Simulation summary

crystal & symmetry & system & theory & remark & result \\
\hline
4H-SiC & - & complex formed by S at the C position and Ti at the Si position, 4H polytype, charge 0, spin 1, on the quasi-cubic site of C and the quasi-cubic site of Si, about C3v symmetry, nucleus: C with 4 Si at 1.87 to 1.89 Å, 4.06 Å from the atom with the most spin, mean of 6 alike & DD-PBE0 on HSE06 geometries & - & isotropic ¹³C hyperfine coupling a 6.85 MHz; axial ¹³C hyperfine coupling b (A∥ = a + 2b) 0.46 MHz; net spin on the atom (in its Voronoi cell) 0.009 electrons \\
cubic diamond (C) & - & substitutional Pd, charge 0, spin 1, about C3v symmetry, nucleus: C with 4 C at 1.51 to 1.56 Å and 1 Pd at 2.49 Å, 2.49 Å from the atom with the most spin, mean of 3 alike & r2SCAN on HSE06 geometries & in a test radical the isotropic part was over 25% off the all-electron value & isotropic ¹³C hyperfine coupling a -6.66 MHz; axial ¹³C hyperfine coupling b (A∥ = a + 2b) 0.41 MHz \\
α-Al2O3 & R-3c & C on O's site next to Y on Al's site, charge +1, spin 1/2, about C1 symmetry, nucleus: C with 1 O at 1.54 Å, 3 Al at 1.98 to 2.10 Å and 1 Y at 2.49 Å, part of the defect and with the most spin & DD-PBE0 on HSE06 geometries & a lower, rearranged state exists & isotropic ¹³C hyperfine coupling a 78.1 MHz; axial ¹³C hyperfine coupling b (A∥ = a + 2b) 71.8 MHz; net spin on the atom (in its Voronoi cell) 0.710 electrons \\